First-principles data

Ge4SeS3 (P-1), Ca on Ge's site, an ordered alloy, on the 2i site with 3 S neighbours at a mean 2.44 Å, with the pure elements as reservoirs
functional: HSE06 hybrid DFT
remark: not checked against measurements
defect formation energy E^f for a mid-gap Fermi level: -3.59 eV
equilibrium charge state for a mid-gap Fermi level: 0.00 e
E$_{f}$(q = 0, E$_{F}$ = E$_{VBM}$): -3.59 eV

stibnite Sb$_{2}$S$_{3}$ (#62), C on the Sb site, on the 4c site with 5 S neighbours at a mean 2.70 Å, with the pure elements as reservoirs
functional: HSE06 hybrid DFT
remark: not checked against measurements
defect formation energy E^f for a mid-gap Fermi level: 2.68 eV
equilibrium charge state for a mid-gap Fermi level: 1 e
E$_{f}$(q = +1, E$_{F}$ = E$_{VBM}$): 1.76 eV
E$_{f}$(q = 0, E$_{F}$ = E$_{VBM}$): 3.14 eV
E$_{f}$(q = -1, E$_{F}$ = E$_{VBM}$): 4.71 eV

LiNbO3-type LiTaO$_{3}$, Cd on the Li site, with the pure elements as reservoirs
functional: rev-vdW-DF2 with HSE06 band edges
remark: not checked against measurements
defect formation energy E^f for a mid-gap Fermi level: 2.34 eV
equilibrium charge state for a mid-gap Fermi level: 1 e

cubic ordered Ga$_{0.75}$Al$_{0.25}$P (#215), Re on the Al site, an ordered alloy, with the pure elements as reservoirs
functional: rev-vdW-DF2 with HSE06 band edges
remark: not checked against measurements
defect formation energy E^f for a mid-gap Fermi level: 3.03 eV
equilibrium charge state for a mid-gap Fermi level: 0.00 e

rhombohedral YOF, Ca on the Y site, with the pure elements as reservoirs
functional: rev-vdW-DF2 with HSE06 band edges
remark: not checked against measurements
defect formation energy E^f for a mid-gap Fermi level: 1.83 eV
equilibrium charge state for a mid-gap Fermi level: -1 e

monoclinic As$_{2}$Se$_{3}$ (#12), Pd interstitial defect, with the pure elements as reservoirs
functional: rev-vdW-DF2 with HSE06 band edges
remark: a lower state may be missing; not checked against measurements
defect formation energy E^f for a mid-gap Fermi level: 0.59 eV
equilibrium charge state for a mid-gap Fermi level: 1 e

cubic ordered In$_{0.25}$Al$_{0.75}$As (#215), Ca on the Al site, an ordered alloy, with the pure elements as reservoirs
functional: HSE06 hybrid DFT
remark: not checked against measurements
defect formation energy E^f for a mid-gap Fermi level: 0.28 eV
equilibrium charge state for a mid-gap Fermi level: -1 e
E$_{f}$(q = -1, E$_{F}$ = E$_{VBM}$): 1.36 eV

cubic ordered AlSb$_{0.75}$As$_{0.25}$ (#215), Si on the As site, an ordered alloy, with the pure elements as reservoirs
functional: r²SCAN+rVV10 with HSE06 band edges
remark: not checked against measurements
defect formation energy E^f for a mid-gap Fermi level: 1.62 eV
equilibrium charge state for a mid-gap Fermi level: -1 e

rock-salt PbSe (Fm-3m), interstitial Mg, with the pure elements as reservoirs
functional: rev-vdW-DF2 with HSE06 band edges
remark: a lower state may be missing; not checked against measurements
defect formation energy E^f for a mid-gap Fermi level: -0.39 eV
equilibrium charge state for a mid-gap Fermi level: 2 e

galena (PbS), As on the Pb site, with the pure elements as reservoirs
functional: HSE06 hybrid DFT
remark: not checked against measurements
defect formation energy E^f for a mid-gap Fermi level: 1.40 eV
equilibrium charge state for a mid-gap Fermi level: 1 e
E$_{f}$(q = +1, E$_{F}$ = E$_{VBM}$): 1.00 eV

monoclinic ordered Sc$_{0.125}$Al$_{0.875}$N (#8), vanadium on the Sc site, an ordered alloy, with the pure elements as reservoirs
functional: HSE06 hybrid DFT
remark: a hybrid suits this metal reservoir poorly; not checked against measurements
defect formation energy E^f for a mid-gap Fermi level: 1.18 eV
equilibrium charge state for a mid-gap Fermi level: 0.00 e
E$_{f}$(q = +2, E$_{F}$ = E$_{VBM}$): -3.04 eV
E$_{f}$(q = +1, E$_{F}$ = E$_{VBM}$): -1.42 eV
E$_{f}$(q = 0, E$_{F}$ = E$_{VBM}$): 1.18 eV
E$_{f}$(q = -1, E$_{F}$ = E$_{VBM}$): 6.10 eV

cubic ordered Mg$_{0.125}$Zn$_{0.875}$Se (#216), Bi on the Se site, an ordered alloy, on the 16e site with 4 Zn neighbours at a mean 2.47 Å, with the pure elements as reservoirs
functional: rev-vdW-DF2 with HSE06 band edges
remark: not checked against measurements
defect formation energy E^f for a mid-gap Fermi level: 3.10 eV
equilibrium charge state for a mid-gap Fermi level: 0.00 e

InAl3P4 (P-43m), Na on Al's site, an ordered alloy, with the pure elements as reservoirs
functional: HSE06 hybrid DFT
remark: not checked against measurements
defect formation energy E^f for a mid-gap Fermi level: 3.12 eV
equilibrium charge state for a mid-gap Fermi level: -2 e
E$_{f}$(q = +4, E$_{F}$ = E$_{VBM}$): 3.42 eV
E$_{f}$(q = +1, E$_{F}$ = E$_{VBM}$): 3.70 eV
E$_{f}$(q = 0, E$_{F}$ = E$_{VBM}$): 3.83 eV
E$_{f}$(q = -1, E$_{F}$ = E$_{VBM}$): 4.49 eV

wurtzite CdS, Au interstitial defect, with the pure elements as reservoirs
functional: rev-vdW-DF2 with HSE06 band edges
remark: a lower state may be missing; not checked against measurements
defect formation energy E^f for a mid-gap Fermi level: 1.26 eV
equilibrium charge state for a mid-gap Fermi level: 1 e

orthorhombic ordered Mg$_{0.5}$Zn$_{0.5}$O (#26), Na interstitial defect, an ordered alloy, with the pure elements as reservoirs
functional: HSE06 hybrid DFT
remark: a lower state may be missing; not checked against measurements
defect formation energy E^f for a mid-gap Fermi level: 0.45 eV
equilibrium charge state for a mid-gap Fermi level: 1 e
E$_{f}$(q = +1, E$_{F}$ = E$_{VBM}$): -1.49 eV

cubic BAs (#216), Rh on the B site, with the pure elements as reservoirs
functional: HSE06 hybrid DFT
remark: a hybrid suits this metal reservoir poorly; not checked against measurements
defect formation energy E^f for a mid-gap Fermi level: 2.11 eV
equilibrium charge state for a mid-gap Fermi level: 0.00 e
E$_{f}$(q = +2, E$_{F}$ = E$_{VBM}$): 1.50 eV
E$_{f}$(q = +1, E$_{F}$ = E$_{VBM}$): 1.51 eV
E$_{f}$(q = 0, E$_{F}$ = E$_{VBM}$): 2.11 eV
E$_{f}$(q = -1, E$_{F}$ = E$_{VBM}$): 3.58 eV

cubic ZnTe, Sc on the Zn site, with the pure elements as reservoirs
functional: rev-vdW-DF2 with HSE06 band edges
remark: not checked against measurements
defect formation energy E^f for a mid-gap Fermi level: -0.50 eV
equilibrium charge state for a mid-gap Fermi level: 1 e

Aurivillius-phase SrBi$_{2}$Ta$_{2}$O$_{9}$ (#36), Ar interstitial defect, with the pure elements as reservoirs
functional: r²SCAN with HSE06 band edges
remark: a lower state may be missing; not checked against measurements
defect formation energy E^f for a mid-gap Fermi level: 4.03 eV
equilibrium charge state for a mid-gap Fermi level: 0.00 e

cubic Dy$_{2}$O$_{3}$ (dysprosium oxide) (#206), Sr on the Dy site, on the 8a site with 6 O neighbours at a mean 2.28 Å, with the pure elements as reservoirs
functional: r²SCAN with HSE06 band edges
remark: the guest's 4f shell is frozen; not checked against measurements
defect formation energy E^f for a mid-gap Fermi level: 2.87 eV
equilibrium charge state for a mid-gap Fermi level: -1 e

rhombohedral Bi$_{2}$Te$_{3}$ (#166), Nb on the Bi site, with the pure elements as reservoirs
functional: HSE06 hybrid DFT
remark: a hybrid suits this metal reservoir poorly; not checked against measurements
defect formation energy E^f for a mid-gap Fermi level: 0.02 eV
equilibrium charge state for a mid-gap Fermi level: 0.00 e
E$_{f}$(q = +2, E$_{F}$ = E$_{VBM}$): -0.62 eV
E$_{f}$(q = +1, E$_{F}$ = E$_{VBM}$): -0.38 eV
E$_{f}$(q = 0, E$_{F}$ = E$_{VBM}$): 0.02 eV
E$_{f}$(q = -1, E$_{F}$ = E$_{VBM}$): 0.83 eV

tetragonal ordered In$_{0.5}$Al$_{0.5}$P (#115), Rh on the Al site, with the pure elements as reservoirs
functional: HSE06 hybrid DFT
remark: a hybrid suits this metal reservoir poorly; not checked against measurements
defect formation energy E^f for a mid-gap Fermi level: 1.91 eV
equilibrium charge state for a mid-gap Fermi level: -1 e
E$_{f}$(q = +2, E$_{F}$ = E$_{VBM}$): 1.51 eV
E$_{f}$(q = -1, E$_{F}$ = E$_{VBM}$): 3.04 eV
E$_{f}$(q = -2, E$_{F}$ = E$_{VBM}$): 4.94 eV

ordered Hf$_{0.5}$Zr$_{0.5}$O$_{2}$ (#2), Sr on the Zr site, an ordered alloy, with the pure elements as reservoirs
functional: HSE06 hybrid DFT
remark: a hybrid suits this metal reservoir poorly; not checked against measurements
defect formation energy E^f for a mid-gap Fermi level: 4.90 eV
equilibrium charge state for a mid-gap Fermi level: -2 e
E$_{f}$(q = +1, E$_{F}$ = E$_{VBM}$): 6.98 eV
E$_{f}$(q = 0, E$_{F}$ = E$_{VBM}$): 7.81 eV
E$_{f}$(q = -2, E$_{F}$ = E$_{VBM}$): 10.35 eV

cubic ordered Mg$_{0.25}$Zn$_{0.75}$Se (#215), Pd on the Zn site, an ordered alloy, with the pure elements as reservoirs
functional: r²SCAN with HSE06 band edges
remark: not checked against measurements
defect formation energy E^f for a mid-gap Fermi level: 2.56 eV
equilibrium charge state for a mid-gap Fermi level: 0.00 e

cubic SrTiO3 (Pm-3m), Cd on Ti's site, with the pure elements as reservoirs
functional: HSE06 hybrid DFT
remark: a hybrid suits this metal reservoir poorly; not checked against measurements
defect formation energy E^f for a mid-gap Fermi level: 8.85 eV
equilibrium charge state for a mid-gap Fermi level: -2 e
E$_{f}$(q = +1, E$_{F}$ = E$_{VBM}$): 10.21 eV
E$_{f}$(q = 0, E$_{F}$ = E$_{VBM}$): 10.55 eV
E$_{f}$(q = -2, E$_{F}$ = E$_{VBM}$): 12.18 eV